Compound	System	Functional	Remark	Base-10 logarithm of the barrier-crossing rate constant in s⁻¹ at 100 °C	Base-10 logarithm of the barrier-crossing rate constant in s⁻¹ at 200 °C	Base-10 logarithm of the barrier-crossing rate constant in s⁻¹ at 300 °C	Base-10 logarithm of the barrier-crossing rate constant in s⁻¹ at 400 °C
hydroxylated m-HfO₂(1̄11) with 2.3 terminal and 2.3 bridging OH groups per nm²	reaction O-H* + O-ZnEt* → (O)2Zn* + C2H6 (later ligand exchange; following O-H* + ZnEt2 → O-ZnEt* + C2H6; the grafted Zn is bonded to one O and one OH of the surface), A = 1.31 nm² per surface cell	transition-state theory on ωB97M-V//r2SCAN+rVV10	r2SCAN+rVV10 missed its lab check on barriers	-12.4	-7.2	-3.7	-1.3